DFT results

Q: What does r²SCAN give for substitutional N on the Si site at the C-core 30° Shockley partial in SiC in F-43m (Burgers vector 1/6⟨112⟩, line along ⟨110⟩, glide plane (111), core structure: glide set, with its core atoms paired along the line, one defect per 12.3 Å of line)?
A: The shortest interatomic distance from N in the bulk crystal (charge state +1) is 1.68 angstrom and the Löwdin partial charge of N in the bulk for the +1 charge state is 0.04 e.

Task: estimate the r²SCAN result for a Ga atom (bonded to 5 O; to 4 O without the defect; 3.02 Å from the defect) at interstitial H (charge -1; as a hydroxyl; nearest metals Ga at 2.4 Å, In at 2.4 Å, Ga at 2.5 Å, Zn at 2.6 Å and Ga at 2.7 Å) in a-InGaZnO (In:Ga:Zn = 1:4:1) (remark: not checked against measurements; a learned potential made the glass; metals trap two of the electrons, and in HSE06 such forms are almost never as stable as charge +1; without the cell's charged background, about 0.2 eV higher per unit of positive charge; with the core hole its sign may differ).
Answer: initial-state Ga 1s core-level binding energy shift relative to the Ga average in the defect-free film -0.24 eV and Ga 1s BE shift (initial state only, same atom, defective minus pristine) -0.42 eV

Q: What does rev-vdW-DF2//r2SCAN+rVV10 give for the removal of one surface atom as AsCl3(g) on In0.5Ga0.5As(110) + 8.2 Cl/nm² (adsorbed on the bare surface) (1.46 nm² slab cell) (remark: not checked against measurements; a rebuilt layer, which a real surface needn't reach; an upper bound; the alloy is an ordered stand-in)?
A: The energy required for removal at the least strongly held site found, any ligands being taken from the surface is 2.38 eV.

Q: What does r²SCAN give for Ag on Cd's site next to P on Te's site in zinc-blende CdTe in F-43m (charge +2, Cs symmetry) (remark: the structure may be metastable in r2SCAN)?
A: The P–Ag bond length at the defect (64-site supercell, single k-point) is 2.333 angstrom and the net integrated spin magnetization is 0 Bohr magnetons.

Task: estimate the DD-r2SCAN result for a defect pair of an O vacancy and a Ca dopant on a Hf site in monoclinic HfO2 (O site with Hf coordination number 3 and average bond distance 2.08 Å, supercell moment 1 μB for charge +1, 0 μB for charge 0) (remark: one charge is never the lowest (negative U); the host also self-traps holes; from an extrapolated curve; such barriers missed their lab check, and real ones can be far lower).
Answer: classical hole trapping barrier from configuration-coordinate potential energy curves, defect charge 0 before capture 0.01 eV and nonradiative hole capture barrier in the Marcus approximation, charge state 0 before capture 0.02 eV

Q: What does LAK on r2SCAN geometries give for an In atom (with a share of the trapped electrons; neighbours O at 2.09, 2.11 and 2.25 Å; nearest metal Zn at 2.56 Å; 2.18 Å from the defect) at an O vacancy holding one H (charge -1; as H on metal; the missing O was bonded to 2 In, 1 Ga and 1 Zn; nearest metals Ga at 2.1 Å, In at 2.2 Å, Zn at 2.2 Å, In at 2.4 Å and Zn at 3.2 Å) in a-InGaZnO (In:Ga:Zn = 1:3:2) (remark: such values missed their lab check, which had only other elements; a learned potential made the glass; it may ionize in a larger cell; metals trap two of the electrons, and in HSE06 such forms are almost never as stable as charge +1)?
A: The ¹¹⁵In C_Q is -366 MHz and the electric field gradient asymmetry parameter is 0.71.

Task: estimate the r²SCAN result for a defect pair of interstitial H and a Hf dopant on an Al site in rhombohedral AlLaO3 (charge state 0) (remark: such values missed their lab check, which had only other elements).
Answer: La 3d ΔBE (initial state, defective minus perfect crystal, 2-atom average at 2.6 Å from the defect center) -0.26 eV, Al 2p ΔBE (initial state, defective minus perfect crystal, 2-atom average at 3.2 Å from the defect center) -0.09 eV and La 3d ΔBE (initial state, defective minus perfect crystal, 2-atom average at 3.6 Å from the defect center) -0.30 eV

Task: estimate the r²SCAN result for GaSb in F-43m (under a constant hydrostatic pressure of 8 GPa, in shear on (111) along [11-2], other stresses relaxed, stress and strain counted from the hydrostatic state).
Answer: true (Cauchy) shear stress when sheared by 21% 3.23 GPa, true (Cauchy) shear stress when sheared by 24.5% 3.21 GPa and true (Cauchy) shear stress when sheared by 28% 3.07 GPa

Q: What does r2SCAN with half a core hole give for the O atom (of those within 4 Å) whose 1s level changes most at an O vacancy (charge +2) in amorphous Ga2O3 (remark: such values missed their lab check; a learned potential made the glass; some sites aren't minima in HSE06; some sites include a lasting rearrangement of the glass)?
A: The normalized first moment of the O K-edge absorption spectrum over 528–548 eV (1 eV broadening, calibrated to the measured ZnO peak, 39-site average) is 539.18 eV, the centre of gravity of the oxygen K-edge X-ray absorption from 528 to 548 eV, with 1 eV broadening and the energy scale set by the measured ZnO peak, smallest of 39 site values is 538.68 eV, the max E_centroid across 39 sites for O K-edge XAS (528–548 eV, 1 eV broadening, calibrated on the measured ZnO peak) is 539.62 eV, the 1-standard-deviation spread in the center of gravity of the O K-edge absorption spectrum over 39 sites is 0.24 eV, the center of gravity of the O K-edge absorption from 528 to 548 eV (mean of the 34 sites coordinated to 3 Ga, 1 eV broadening, energy scale calibrated to the measured ZnO peak) is 539.21 eV and the center of gravity of the O K-edge absorption from 528 to 548 eV (mean of the 3 sites coordinated to 4 Ga, 1 eV broadening, energy scale calibrated to the measured ZnO peak) is 538.95 eV.

Q: What does HSE give for V_O + N near the interface of a-SiO2 on a-InGaZnO4 (within non-crystalline InGaZnO4, 1.2 Å from interface no. 2) (remark: one site in one model; the defect moves or rebonds away from this site; this method missed its lab check)?
A: The isotropic 14N hyperfine splitting constant of the atom bearing the most spin density, in the +4 charge state is 52.0 MHz.

Task: estimate the harmonic transition-state theory on RPBE//rev-vdW-DF2 result for the reaction Pt(CH3)3(Cp)* → Pt(CH2)(CH3)2(Cp)* + H* on Si-terminated PtSi(011) (axes b < a < c) precovered with 5.7 I per nm² (slab cell with a surface area of 1.58 nm²) (remark: may be too fast, as any rise to the separated fragments isn't counted).
Answer: decadic logarithm of the reactive sticking coefficient at 300 °C in the absence of blocking by the layer -35.9

Task: estimate the DD-r2SCAN result for Bi on Si's site next to interstitial N in diamond cubic Si in Fd-3m (net spin 0 μB at charge +2 and 1 μB at charge +1) (remark: such values missed their lab check).
Answer: photoluminescence linewidth at 0 K for recombination of a conduction-band electron with the defect in charge state +2 0.07 eV

Task: estimate the LC-ωPBE-D3(BJ)/SMD//B3LYP-D4 result for the aqueous cleavage of the Ga-O bond of [Ga(OH)3-OSi(OH)3]⁻ (a cluster model of a silicate of Ga) by H2O2 (keeping its O-O bond) (pathway other than the lowest located, new ligand first coordinates at the metal center, 3 additional waters treated explicitly, 1 molar etchant) (remark: this method missed its lab check; the metal has fewer neighbors than in many solids, so may react far more easily than its film; the metal may hold too few waters; ωB97M-V's barriers on metals are below measured ones; forms with a further bridge, which can be much lower, were left out).
Answer: overall free-energy barrier ΔG‡ (25 °C, largest climb from the reactants or any earlier minimum) 77.2 kJ mol⁻¹

Task: estimate the r²SCAN result for interstitial F next to interstitial F in InGaZnO4 in P2/m (with its cations ordered, net spin 0 μB at charge 0 and 1 μB at charge -1, in a metastable form at charge 0) (remark: it has rearranged away from the named sites; one charge is never the lowest (negative U)).
Answer: mass-weighted lattice relaxation ΔQ between the 0 and -1 charge states 10.99 amu^½ Å and max. atomic displacement, 0/-1 1.69 angstrom

Task: estimate the harmonic transition-state theory on r2SCAN+rVV10//rev-vdW-DF2 result for the reaction Ni(cyclo[CCHCHCHCH])(NO)* → Ni(NO)* + cyclo[CCHCHCHCH]* on Ni/Si-terminated NiSi(010) (axes b < a < c) (remark: the same calculation in rev-vdW-DF2 missed its lab check on barriers; an adsorbate's ring lies on the surface, and has nearly left its metal).
Answer: log10 of the forward rate constant in s⁻¹ at 200 °C 11.5, log10 of the forward rate constant in s⁻¹ at 300 °C 11.7 and log10 of the forward rate constant in s⁻¹ at 400 °C 11.8

Q: What does HSE give for N on O's site in Si2N2O in Cmc21 (net spin 1 μB at charge 0 and 0 μB at charge -1) (remark: such values missed their lab check)?
A: The reorganization energy in charge state 0, from the optimized geometry of charge state -1 is 1.06 eV, the Huang–Rhys factor S for relaxation in charge state 0 from the geometry of charge state -1 is 17, the effective phonon energy at charge 0, 0/-1 configuration coordinate is 55 meV, the reorganization energy in charge state -1, from the optimized geometry of charge state 0 is 1.11 eV, the Huang–Rhys factor S for relaxation in charge state -1 from the geometry of charge state 0 is 18 and the effective phonon energy at charge -1, 0/-1 configuration coordinate is 54 meV.

Task: estimate the HSE06 on r2SCAN+rVV10 geometries result for ZB ZnO containing 16.7% calcium (cation basis) (no applied stress, one SQS realization with cell contents Zn40Ca8O48) (remark: not checked against measurements).
Answer: energy difference from the wurtzite phase, E − E_wurtzite 37.4 meV per formula unit

Task: estimate the HSE06 on r2SCAN geometries result for an O atom (bonded to 1 In, 1 Ga and 2 Zn; 3.37 Å from the defect) at interstitial H (charge +1; as a hydroxyl; nearest metals Ga at 2.4 Å, Zn at 2.6 Å, Zn at 2.6 Å, Ga at 2.8 Å and Zn at 3.1 Å) in a-InGaZnO (In:Ga:Zn = 1:3:6) (remark: such values missed their lab check; a learned potential made the glass).
Answer: ¹⁷O quadrupole coupling C_Q (eQV_zz/h) 1.91 MHz

Task: estimate the r²SCAN result for a Ta dopant on a Hf site in ordered Hf0.5Zr0.5O2 in Pc (M_tot = 1 μ_B at q = 0, M_tot = 2 μ_B at q = -1).
Answer: mass-weighted lattice relaxation ΔQ between the 0 and -1 charge states 1.40 amu^½ Å and max. atomic displacement, 0/-1 0.15 angstrom

Q: What does ωB97M-V/SMD//B3LYP-D4 give for Si-H bond oxidation by H2O2 in aqueous solution (Si cluster model SiH(SiH3)2-H) (no further explicit waters, etchant at 1 mol/L, one-step oxidation) (remark: this method missed its lab check; the change with temperature is unreliable)?
A: The overall free-energy barrier ΔG‡ (80 °C, largest climb from the reactants or any earlier minimum) is 176.0 kJ mol⁻¹ and the per-bond log10 TST rate (rate in s⁻¹) for 1 M etchant at T = 80 °C is -13.2.

Task: estimate the HSE result for an O vacancy with added S near the interface of amorphous HfO2 on amorphous SiO2 (1.2 Å into the amorphous HfO2 from interface 1) (remark: one site in one model; a metastable level; the defect moves or rebonds away from this site; includes a wider rearrangement of the stack; this method missed its lab check).
Answer: defect level (+4/+3) above EV of a-HfO2 3.16 eV

Task: estimate the harmonic transition-state theory on optB88-vdW//rev-vdW-DF2 result for MoCl5(a) → MoCl4(a) + Cl(a) on the Mo(110) surface with a preadsorbed silicon density of 10.7 atoms/nm² (slab cell with a surface area of 1.12 nm²) (remark: the same calculation in rev-vdW-DF2 missed its lab check on clean surfaces' barriers; an adsorbed state may be short-lived; it may split as it lands; no saddle, as the path falls straight to the products; may be too fast, as any rise to the separated fragments isn't counted).
Answer: log10 of the forward rate constant in s⁻¹ at 200 °C 9.6, log10 of the forward rate constant in s⁻¹ at 300 °C 10.1 and log10 of the forward rate constant in s⁻¹ at 400 °C 10.4

Q: What does r2SCAN molecular dynamics give for one impact of a neutral 35 eV Ar atom on adsorbate-free TiN(100) (polar angle 0°, aim offset 0.1 Å from the middle of the largest open gap between the top atoms, incoming line 1.40 Å from N (top) and 1.58 Å from N (top), 0 K substrate) (remark: one trajectory, not a mean)?
A: The kinetic energy of the retained atoms at the end of the 266 fs run is 7.35 eV, the net potential energy gained by the end of the 266 fs simulation is 12.37 eV and the energy lost to the surrounding solid (modeled as damping) by the end of the simulation at 266 fs is 8.27 eV.

Q: What does PBEsol + Kubo-Greenwood give for F randomly substituted for Ru in Al3Ru2 in I4/mmm (6.0 defects per 100 lattice sites, i.e. 15% of the Ru sublattice, static lattice, directionally averaged) (remark: many defects may have changed form on relaxing; not fully relaxed)?
A: The residual resistivity ρ0 is 173 micro-ohm cm and the ρ_res/c (c = defect concentration) is 29 μΩ cm per % of sites.

Q: What does r²SCAN give for an Os dopant on a Si site in NiSi2 in Fm-3m?
A: The partial charge on osmium from Bader analysis is -0.83 e, the Os magnetic moment is 0 Bohr magnetons, the Ω_rel is -2.2 Å³, the minimum Os-Si distance is 2.50 angstrom and the minimum Os-Ni distance is 2.60 angstrom.

Task: estimate the PBEsol ΔSCF on r2SCAN+rVV10 geometries result for a Ta atom (bonded to 5 N, and to O of the surface) of intact adsorbed Ta(NMe2)5 on bare (-111) surface of monoclinic ZrO2 (surface concentration Γ = 0.75 nm⁻²) (remark: its lab check passed, but had no case like this; partly dissociated, with a bond stretched by over 18%; its calibration, in a metal, may not carry over; less sure for a transition metal in a compound).
Answer: BE(Ta 4f7/2) relative to E_vac of the surface prior to adsorption (single-line experimental calibration) 29.69 eV

Task: estimate the rev-vdW-DF2 result for the band of the symmetric C-H stretch of CH2 bonded to C and Ir (mixed with the antisymmetric C-H stretch of CH3 bonded to C; one mode per cell) at the reacting site after the step ZnEt2 → ZnEt* + Et* on pristine Ir(111) slab (1.0 nm² per periodic cell) (remark: such values missed their lab check in r2SCAN+rVV10; the product may have lower forms).
Answer: harmonic frequency ω 2922 cm⁻¹

Task: estimate the HSE result for Sb on Te's site in Mg3CdTe4 in P-43m (an ordered alloy) (remark: spin-orbit coupling matters here, and is left out; the host's gap may be too narrow; not checked against measurements).
Answer: donor level (+1/0) above Ev 0.56 eV, donor ionization energy (+1/0) 2.19 eV, acceptor ionization energy (0/-1) 0.92 eV and acceptor level (0/-1) below Ec 1.83 eV

Q: What does HSE give for H interstitial near the o-Hf0.5Zr0.5O2(100)/a-Al2O3 interface (0.1 Å from interface 1 in a-Al2O3, bonded to 1 O for q = +1 and to 2 Al for q = -1) (remark: one site in one model; the H stays a proton, with its electrons on the stack's own atoms; its depth differs with its charge; this method missed its lab check)?
A: The effective correlation energy U_eff at charge state 0 is -2.15 eV.

Task: estimate the PBEsol on HSE06 geometries result for a defect pair of a single vacancy and substitutional P in diamond-cubic Ge in Fd-3m (at the measured lattice, charge -2, spin 1/2, about Cs symmetry, nucleus: Ge with 4 Ge at 2.46 to 2.53 Å, 2.53 Å from the atom with the most spin, mean of 2 alike) (remark: probably depends on the cell's size; sensitive to the k-mesh).
Answer: Voronoi spin population of the atom 0.054 electrons

Q: What does transition-state theory with Eckart tunneling on ωB97M-V//ωB97X-D3(BJ) give for the gas-phase protolysis Ru(CH3)Cp(CO)2 + HI → Ru(CH3)I(CO)2 + CpH (remark: this method missed its lab check on rates)?
A: The decadic logarithm of the fraction of reactive collisions in the infinite-pressure limit at 100 °C is -20.0, the decadic logarithm of the fraction of reactive collisions in the infinite-pressure limit at 200 °C is -16.7, the decadic logarithm of the fraction of reactive collisions in the infinite-pressure limit at 300 °C is -14.5 and the decadic logarithm of the fraction of reactive collisions in the infinite-pressure limit at 400 °C is -13.0.

Q: What does PBEsol on r2SCAN geometries give for interstitial Pd in TaB2 in P6/mmm (remark: not checked against measurements; it pushes an atom of B off its site)?
A: The solution energy of Pd relative to bulk Pd is 6.70 eV.